Computed values

| Compound | Symmetry | System | Functional | Result |
|---|---|---|---|---|
| MgRu2P | Fm-3m | (111) surface, slab: large | DFT-r2SCAN | ΔE_ads(H2O) at the r²SCAN level -1.00 eV; ΔE_ads(NH3) at the r²SCAN level -1.10 eV; E_ads(H2O) − E_ads(NH3) (r2SCAN) 0.108 eV |
| Nb4W5 | I4/mmm | slab: large | DFT-r2SCAN | ΔE_ads(H2O) at the r²SCAN level -0.76 eV; ΔE_ads(NH3) at the r²SCAN level -1.08 eV; E_ads(H2O) − E_ads(NH3) (r2SCAN) 0.324 eV |
| LaNiO2 | P4/mmm | (001) surface | DFT-r2SCAN | ΔE_ads(H2O) at the r²SCAN level -0.96 eV; ΔE_ads(NH3) at the r²SCAN level -0.84 eV; E_ads(H2O) − E_ads(NH3) (r2SCAN) -0.116 eV |
| ζ-Fe2N-type W2C | - | (102) surface plane, slab: large | DFT-r2SCAN | ΔE_ads(H2O) at the r²SCAN level -1.14 eV; ΔE_ads(NH3) at the r²SCAN level -1.42 eV; E_ads(H2O) − E_ads(NH3) (r2SCAN) 0.282 eV |
| ScCoSn | Pnma, no. 62 | (101) surface plane | DFT-r2SCAN | ΔE_ads(H2O) at the r²SCAN level -0.98 eV; ΔE_ads(NH3) at the r²SCAN level -1.16 eV; E_ads(H2O) − E_ads(NH3) (r2SCAN) 0.176 eV |
| GdNiO3 | Pnma | (121) surface | DFT-r2SCAN | ΔE_ads(H2O) at the r²SCAN level -0.91 eV; ΔE_ads(NH3) at the r²SCAN level -1.18 eV; E_ads(H2O) − E_ads(NH3) (r2SCAN) 0.275 eV |
| Sr4IrZn3 | Pm, no. 6 | (101) surface plane, slab: large | DFT-r2SCAN | ΔE_ads(H2O) at the r²SCAN level -0.91 eV; ΔE_ads(NH3) at the r²SCAN level -0.67 eV; E_ads(H2O) − E_ads(NH3) (r2SCAN) -0.239 eV |
| MnFe6Co5 | Cmmm, no. 65 | (010) surface plane | DFT-r2SCAN | ΔE_ads(H2O) at the r²SCAN level -0.50 eV; ΔE_ads(NH3) at the r²SCAN level -0.85 eV; E_ads(H2O) − E_ads(NH3) (r2SCAN) 0.342 eV |
| Mn5O8 | C2/m, no. 12 | (31-1) surface plane | DFT-r2SCAN | ΔE_ads(H2O) at the r²SCAN level -0.78 eV |
| B2 NiGa | - | (110) surface plane | DFT-r2SCAN | ΔE_ads(H2O) at the r²SCAN level -0.22 eV; ΔE_ads(NH3) at the r²SCAN level -0.47 eV; E_ads(H2O) − E_ads(NH3) (r2SCAN) 0.25 eV |
| Ca2Cu3 | Cmcm, no. 63 | (010) surface plane, slab: large | DFT-r2SCAN | ΔE_ads(H2O) at the r²SCAN level -0.76 eV; ΔE_ads(NH3) at the r²SCAN level -0.72 eV; E_ads(H2O) − E_ads(NH3) (r2SCAN) -0.042 eV |
| L12 TaRh3 | - | (111) surface plane | DFT-r2SCAN | ΔE_ads(H2O) at the r²SCAN level -0.84 eV; ΔE_ads(NH3) at the r²SCAN level -1.18 eV; E_ads(H2O) − E_ads(NH3) (r2SCAN) 0.34 eV |
| Mg2HgTe3 | Cc | (010) surface | DFT-r2SCAN | ΔE_ads(H2O) at the r²SCAN level -1.06 eV |
| Ru4ZnP2 | I4/mmm | (001) surface, slab: large | DFT-r2SCAN | ΔE_ads(H2O) at the r²SCAN level -0.20 eV; ΔE_ads(NH3) at the r²SCAN level -0.48 eV; E_ads(H2O) − E_ads(NH3) (r2SCAN) 0.283 eV |
| TbCu2In | Fm-3m, no. 225 | - | DFT-r2SCAN | ΔE_ads(H2O) at the r²SCAN level -0.96 eV; ΔE_ads(NH3) at the r²SCAN level -1.12 eV; E_ads(H2O) − E_ads(NH3) (r2SCAN) 0.169 eV |
| Ba2MgGe2O7 | P-421m | (101) surface | DFT-r2SCAN | ΔE_ads(H2O) at the r²SCAN level -1.34 eV |
| YCoOs | Imma, no. 74 | (011) surface plane | DFT-r2SCAN | ΔE_ads(H2O) at the r²SCAN level -0.99 eV; ΔE_ads(NH3) at the r²SCAN level -1.00 eV; E_ads(H2O) − E_ads(NH3) (r2SCAN) 0.008 eV |
| Ru2VIn | P4/mmm, no. 123 | (001) surface plane | DFT-r2SCAN | ΔE_ads(H2O) at the r²SCAN level -0.29 eV; ΔE_ads(NH3) at the r²SCAN level -0.36 eV; E_ads(H2O) − E_ads(NH3) (r2SCAN) 0.076 eV |
| CeCuGe2 | Cmcm, no. 63 | (131) surface plane | DFT-r2SCAN | ΔE_ads(H2O) at the r²SCAN level -0.80 eV; ΔE_ads(NH3) at the r²SCAN level -0.91 eV; E_ads(H2O) − E_ads(NH3) (r2SCAN) 0.104 eV |
| LuNiRu | Imma, no. 74 | - | DFT-r2SCAN | ΔE_ads(H2O) at the r²SCAN level -1.14 eV; ΔE_ads(NH3) at the r²SCAN level -1.16 eV; E_ads(H2O) − E_ads(NH3) (r2SCAN) 0.018 eV |
| VW2B4 | Immm, no. 71 | (112) surface plane | DFT-r2SCAN | ΔE_ads(H2O) at the r²SCAN level -0.83 eV; ΔE_ads(NH3) at the r²SCAN level -1.30 eV; E_ads(H2O) − E_ads(NH3) (r2SCAN) 0.473 eV |
| Fe3Co4Ge | P4/mmm, no. 123 | (100) surface plane | DFT-r2SCAN | ΔE_ads(H2O) at the r²SCAN level -0.52 eV; ΔE_ads(NH3) at the r²SCAN level -0.89 eV; E_ads(H2O) − E_ads(NH3) (r2SCAN) 0.37 eV |
| CaCu5-type YCu5 | - | (10-10) surface plane | DFT-r2SCAN | ΔE_ads(H2O) at the r²SCAN level -0.99 eV; ΔE_ads(NH3) at the r²SCAN level -1.04 eV; E_ads(H2O) − E_ads(NH3) (r2SCAN) 0.055 eV |
| MoFeB | Pnma | (210) surface | DFT-r2SCAN | ΔE_ads(H2O) at the r²SCAN level -0.88 eV; ΔE_ads(NH3) at the r²SCAN level -1.30 eV; E_ads(H2O) − E_ads(NH3) (r2SCAN) 0.418 eV |